Formula  Space group  Case  Method  Remark  Result
aqueous conversion of [CeF(OH)(H2O)6]²⁺ (square antiprismatic, singlet) to [CeF(OH)(H2O)7]²⁺ (tricapped trigonal prismatic, singlet)  -  balanced with H2O(l)  LC-ωPBE-D3(BJ)/SMD//B3LYP-D4 with no outer waters  not checked against measurements  standard Gibbs free energy change at 25 °C 21.6 kJ/mol
GaN  -  H at the N position, neutral, H relaxed off-center, resembling a vacancy-interstitial pair  hybrid DFT (HSE06)  from a small supercell, whose images affect the defect strongly  length of each of the 2 shortest H–Ga contacts, counting neighbors of H and of its unrelaxed position 1.68 Å; H–Ga bond-stretching force constant k (2 closest Ga among the neighbours of H and of its original site) 3.7 eV/Å²; length of each of the 4 shortest H–N contacts, counting neighbors of H and of its unrelaxed position 2.55 Å; H–N bond-stretching force constant k (4 closest N among the neighbours of H and of its original site) 2.5 eV/Å²; distance r(H–Ga) to the 3rd nearest of the Ga atoms adjacent to H or to its site before relaxation 2.70 Å; stretching constant k(H–Ga) for the 3rd nearest Ga among atoms neighboring H or its starting site 0.5 eV/Å²
NiAl  Pm-3m  unsupported 3.04-nm-thick nanosheet with (110) faces, made, 15 monolayers, 300 K, transport along [001], projected onto atomic spheres  DFT (r2SCAN)  -  ballistic conductance projected onto layer 1 from the top (Al + Ni), normalized to the total 8.2 %; ballistic conductance projected onto layer 2 from the top (Al + Ni), normalized to the total 6.8 %; ballistic conductance projected onto layer 3 from the top (Al + Ni), normalized to the total 6.8 %; ballistic conductance projected onto layer 4 from the top (Al + Ni), normalized to the total 6.4 %; ballistic conductance projected onto layer 5 from the top (Al + Ni), normalized to the total 6.0 %; ballistic conductance projected onto layer 6 from the top (Al + Ni), normalized to the total 6.2 %
gas-phase dissociation Zn(CH2SiMe3)Cl → ZnCl + CH2SiMe3  -  -  B2GP-PLYP-D3(BJ)//ωB97X-D3(BJ)  not checked against measurements  0 K bond dissociation energy 3.22 eV
the reaction AlF* + H* → Al* + HF* on Ru(0001)  -  -  r2SCAN+rVV10//rev-vdW-DF2  the same calculation in rev-vdW-DF2 missed its lab check; only an estimate, as no saddle converged  activation energy relative to the separately adsorbed reactants 2.63 eV
individual Rh atom on free-standing graphene with a pore-6 defect (six atoms of one ring removed) and 6 O substitutionals on the rim sites  -  -  r2SCAN+rVV10  this method missed its lab check  Eb at the lowest-energy site, relative to the free atom (positive = bound) 1.82 eV; penetration transition-state energy vs. free atom -0.28 eV; E_f at the lowest-energy site (μ_Rh = bulk Rh) 3.97 eV; energy relative to bulk Rh at the transition state for passing through 5.51 eV; energy of the most strongly bound site measured from the adatom state on the pristine sheet -0.43 eV; energy at the top of the pass-through path measured from the adatom state on the pristine monolayer 1.11 eV
bare α-Al2O3(0001)  -  surface Al atom (bonded to 3 O, and to O of the adsorbate; 0.3 Å above the adsorbate-free surface's top heavy atom) beside intact adsorbed HCOOH, coverage 0.73 per nm²  r2SCAN ΔSCF on r2SCAN+rVV10 geometries  its calibration, in a metal, may not carry over; at best metastable, as a reacted form is lower  Al 2p3/2 BE (vs. E_vac of the adsorbate-free surface, one-point calibration to experiment) 78.65 eV
MoTe2 (2H polytype, P63/mmc) containing 4.1×10²⁰ Nb atoms per cm³ on 3.12% of its Mo lattice sites  -  layered bulk, neutral dopants in a periodic supercell, undoped r2SCAN+rVV10 lattice parameters, without SOC  r2SCAN on r2SCAN+rVV10 geometries  not checked against measurements  number of valence-band holes per acceptor 1
dissociation of gaseous Ir(PF3)4 into Ir(PF3)3 and PF3  -  -  ωB97M-V//ωB97X-D3(BJ)  not checked against measurements  0 K bond dissociation energy 1.75 eV
CHCCHCO/Rh(111)  -  -  rev-vdW-DF2  -  change in zero-point energy upon adsorption 0.04 eV; adsorbate net charge from Bader charge analysis -0.70 e; work function change upon adsorption at one adsorbate per 1.01 nm² -0.31 eV; maximum harmonic vibrational wavenumber of the adsorbate 3014 cm-1
dissociative electron attachment to gas-phase CoOBr2 yielding CoOBr⁻ + Br  -  -  CCSD(T)//ωB97X-D3(BJ)  not checked against measurements; some of this molecule's thresholds have a large triples correction  0 K thermochemical threshold energy -1.46 eV
grain boundary diffusion of Al along the Σ5 (310)[001] symmetric tilt grain boundary in fcc Cu  -  -  DFT (r2SCAN)  this method missed its lab check  Em of the Al–vacancy complex on Cu sites, ∥ [001] 0.64 eV; Em of the Al–vacancy complex on Cu sites, ∥ [1-30] 0.79 eV; Al interstitial/interstitialcy migration energy, [001] direction 0.59 eV
Ge-doped polar orthorhombic Hf0.5Zr0.5O2 (Pca2₁) with Ge on 18.8% of cation sites  -  zero stress, one Hf13Zr13Ge6O64 special quasirandom structure (SQS)  DFT-PBEsol  not checked against measurements; the polar phase is strongly distorted  calculated energy gap (counting any defect levels) 3.57 eV
substitutional Ru at a site 4.6 Å below the Pt(111) surface  -  -  RPBE on rescaled rev-vdW-DF2 geometries  the same calculation in rev-vdW-DF2 missed its lab check on pure metals  Ru-for-Pt substitution energy vs. solid ruthenium and platinum 0.01 eV
Si  -  Ge interstitial, charge +1, spin 1/2, about C3v symmetry, nucleus: Si with 4 Si at 2.35 to 2.38 Å, 5.09 Å from the atom with the most spin  hybrid DFT (HSE06)  this charge is never the stable one; probably depends on the cell's size; rough, as it's sensitive to the k-mesh; the isotropic part lacks core polarization  Si-29 contact hyperfine constant -24.9 MHz; silicon-29 dipolar hyperfine coupling constant (A∥ − A_iso)/2 -3.43 MHz
Y-doped tetragonal (P42/nmc) ZrO2 with Y on 12.5% of cation sites and compensating vacancies on 3.12% of O sites  -  epitaxial constraint: polar phase (111), biaxial strain -2%, orientation of lowest energy for this phase, 1 SQS, Zr28Y4O62  DFT (r2SCAN)  the same calculation in r2SCAN+rVV10 missed its lab check; the tetragonal cell is distorted, and is tetragonal only on average  mean static dielectric constant at fixed strain 34.3; static permittivity normal to the film at fixed strain, with its fourfold axis at about 55° to the film's normal 38.8; minimum principal value of the static relative permittivity tensor at fixed strain 27.5; middle principal static relative permittivity at fixed strain 35.3; largest eigenvalue of the static dielectric tensor at fixed strain 40.1
methyl-terminated amorphous SiO2 with residual OH (2.8 Si-CH3 and 1.4 OH per nm²), a model of SiOCH  -  trimethylaluminium adsorbed, 1.45 nm² supercell, gas pressure 10 Pa  transition-state theory on ωB97M-V//r2SCAN+rVV10  not checked against measurements; one patch of a glass that a learned potential made; the slab may have a lower form  log10 θeq of the intact molecule at 250 °C, neglecting reactions -4.9
interstitial F in a heterostructure of amorphous HfO2 between TiN(001) electrodes carrying 5.2 extra O per square nanometre  -  depth in electrode 2.3 Å (from interface 1), sheet density 8.6×10¹³ cm⁻²  hybrid DFT (HSE06)  one site in one model; the defect moves or rebonds away from this site; only metastable here; includes a wider rearrangement of the stack; another form of the defect shifts it differently; only its sign was checked against measurements  electron Schottky barrier shift (positive if the effective work function rises) -0.22 eV
a-InGaZnO4 (low density, 4.75 g/cc)  -  H atom (neighbours In at 1.75 Å (which has 4 O); nearest O at 2.77 and 2.84 Å) at interstitial H (charge -1; as H on metal; nearest metals In at 1.7 Å, Ga at 2.8 Å, Ga at 3.5 Å and Zn at 3.7 Å)  HSE06 on r2SCAN geometries  such values missed their lab check, which had only other elements; a learned potential made the glass; usually not the lowest form at this charge  C_Q(²H) 0.055 MHz; quadrupolar asymmetry 0.06
the reaction MoO2(C2H4)I* → MoO2I* + C2H4* on Mo(110)  -  -  RPBE//rev-vdW-DF2  -  activation energy from the adsorbed reactant 0.59 eV
AuAl2  Fm-3m  C at the Al position  PBEsol + defect scattering theory  not checked against measurements; spin-orbit coupling would change it  residual resistivity per atomic percent in the dilute limit 5.15 μΩ cm per at.%
a Si dangling bond (backed by three Si) near the interface of Si2N2O on Si(001)  -  1.0 Å into the Si from interface 2, total charge 0, reaction: Si-H + HF → Si-F + H2  RPBE  one path at one site in one model; the bonds that change differ from those named; not checked against measurements  forward activation energy 1.44 eV; back-reaction barrier, Eb,rev 1.96 eV; ΔE = E_final − E_initial -0.53 eV
Y in place of Hf at the 180° domain wall on (010) in polar orthorhombic (Pca21) Hf0.5Zr0.5O2  -  with the tetragonal pattern reversed and the polar layers in register, which is locally Pbca, cations ordered in planes that alternate along c, charge -1, defect at (0, 0, 0) of the non-polar parent's cell, one defect per 53 Å² of wall, wall moving with oxygen crossing the cation plane  PBEsol on r2SCAN+rVV10 geometries  not checked against measurements; uncorrected for its images' field, which can attract the wall  energy barrier for the domain wall to step through the defect in the easier direction 0.811 eV; ΔE‡ of the domain-wall step through the defect, harder direction 0.850 eV; overall activation energy for the domain wall to cross the defect, easier direction 0.811 eV; highest overall energy barrier for domain-wall motion past the defect in the harder direction 0.850 eV
CO2 on unpassivated Cu2O(111)  -  coverage 0.81 × 10¹⁴ cm⁻², molecular state  r2SCAN+rVV10  distant slab atoms move, so it may depend on the cell's size; the surface is metastable, as it has a lower form  d_min(O_ads-Cu_surf) 2.12 Å; largest Δr(C–O) upon adsorption 0.013 Å
a-ZrSiO4  -  reaction Zr-O + H2O → Zr-OH + H-O of one molecule with one Zr-O bond, at a typical 2.12 Å bond making Zr–O–Zr angles of 109° and 132°, target Zr bonded to 7 O, leaving O to 3 Zr  rev-vdW-DF2 on r2SCAN+rVV10 geometries  the same calculation in r2SCAN+rVV10 missed its lab check on reaction energies; a learned potential made the glass; other bonds change too; the search is unsure in glasses with a metal; the attacked bond doesn't fully break; includes a lasting rearrangement of the glass  energy of reaction from the separated gas molecule and glass, negative when energetically favored 0.22 eV
antipolar orthorhombic (Pbca) ZrO2 where Ge occupies 6.25% of the cation sites and uncompensated vacancies occupy 1.56% of the O sites  -  zero stress, one Zr30Ge2O63 special quasirandom structure (SQS)  DFT (LDA)  not checked against measurements  relative energy with respect to the ferroelectric Pca2_1 phase -7.9 meV per formula unit
aqueous Ge(OH)3-OGe(OH)3 + HF reaction (Ge–O cleavage, GeO2 cluster model)  -  plus 3 explicit H2O, etchant conc. 1 M, proceeding associatively  B3LYP-D4/C-PCM  this method missed its lab check  Gibbs energy change at 25 °C on going from the structure at the foot of the ωB97M-V barrier to the one at its top 22.1 kJ/mol
Al3Ti  I4/mmm  off-center O on Al's site, the 2b Al site, D022 structure  DFT (r2SCAN)  not checked against measurements  formation energy relative to the most stable O site in the extreme Al-rich limit, where a native defect has zero formation energy 2.22 eV; formation energy relative to the most stable O site in the extreme Ti-rich limit, where a native defect has zero formation energy 1.03 eV; E_f − E_f,min for O sites at mid-range chemical potentials 1.36 eV
amorphous In2O3  -  O atom (bonded to 4 In; 3.81 Å from the defect) at an O vacancy (charge +2; the missing O was bonded to 3 In; nearest metals In at 2.1 Å, In at 2.1 Å, In at 2.3 Å, In at 3.5 Å and In at 3.6 Å)  DFT (r2SCAN)  such values missed their lab check; a learned potential made the glass; includes a lasting rearrangement of the glass  ¹⁷O quadrupolar coupling constant C_Q 2.14 MHz; quadrupolar asymmetry 0.72
a-Si3N4  -  reaction Si-N + H2S → Si-SH + H-N of one molecule with one Si-N bond, single representative site, initially r(Si–N) = 1.81 Å, 4 N on the attacked Si, 3 Si on the leaving N, angles to the bond 114°/125°, transition state  r2SCAN+rVV10  a learned potential made the glass; other bonds change too; the highest of 2 saddles; a higher saddle may lie on the way  imag. freq. (rest of host fixed) 207 cm-1; d(Si–N) between the attacked and leaving atoms 2.69 Å; distance between the attacked Si and the S of the molecule 3.85 Å; distance d(S–H) between the molecule's S and the H being transferred 2.19 Å; distance between the leaving N and the transferred H 1.04 Å
gas-phase reaction GaCl2(NEtMe) → GaHCl2 + MeN=CHMe  -  -  r2SCAN-D4//PBE0-D3(BJ)  not checked against measurements  ΔH_298K for the reaction 110.4 kJ/mol
amorphous InZnO_x (In/Zn = 1/3)  -  Zn atom (bonded to 4 O; 3.56 Å from the defect) at interstitial H (charge -1; as H on metal; nearest metals Zn at 1.6 Å, Zn at 1.8 Å, Zn at 1.8 Å, Zn at 2.5 Å and Zn at 3.3 Å)  HSE06 on r2SCAN geometries  such values missed their lab check; a learned potential made the glass; usually not the lowest form at this charge  ⁶⁷Zn quadrupolar coupling constant C_Q -14.8 MHz